{"compound": "amorphous Al2O3 on bixbyite In2O3(001)", "system": "O atom (bonded to 2 Al at 1.77 to 1.79 Å and 2 In at 2.23 to 2.46 Å; 4.4 Å from the defect's centre; at the interface) at an O vacancy (charge +2; 1.2 Å into the amorphous Al2O3 from the interface) in a stack", "method": "PBEsol ΔSCF on HSE06 geometries", "remark": "atoms' shifts narrowly missed their lab check; one small model of the interface", "final-state (screening) part of the O 1s shift (relative to the mean line inside the bixbyite In2O3 without the defect) [eV]": 0.91}
{"compound": "hydroxylated w-ZnO(0001) with a bridging OH coverage of 5.6 nm⁻²", "system": "surface O atom (bonded to 2 Zn, and to Al of the adsorbate; 0.2 Å above the adsorbate-free surface's top heavy atom) beside the adsorbed product of the step O-H* + AlCl3 → O-AlCl2* + HCl, adsorption density 0.92 nm⁻²", "method": "r2SCAN ΔSCF on r2SCAN+rVV10 geometries", "remark": "its lab check passed, but had no case like this; the slab has an unscreened polarization field; the product may have lower forms", "final-state relaxation term in BE(O 1s) − BE(substrate O 1s) [eV]": 0.52}
{"compound": "quartz (SiO2)", "space_group": "#154", "system": "vacancy–B defect pair (VO–BSi), charge +1, atom: O with 3 Si at 1.77 to 1.82 Å, 1.8 Å from the defect", "method": "r2SCAN ΔSCF", "remark": "such values missed their lab check", "ΔEB(O 1s) due to final-state effects (vs. the pristine host) [eV]": -0.39}
{"compound": "amorphous Al2O3/amorphous SiO2 heterostructure", "system": "O atom (bonded to 1 Si at 1.64 Å and 1 Al at 1.68 Å with an angle of 129°; 3.5 Å from the defect's centre; 0.7 Å into the amorphous SiO2 from the interface) at interstitial H (charge +1; 1.5 Å into the amorphous SiO2 from the interface) in a stack", "method": "PBEsol ΔSCF on HSE06 geometries", "remark": "atoms' shifts narrowly missed their lab check; one small model of the interface; includes a wider rearrangement of the stack", "O 1s chemical shift due to final-state effects, relative to the same atom in the defect-free system [eV]": -0.03}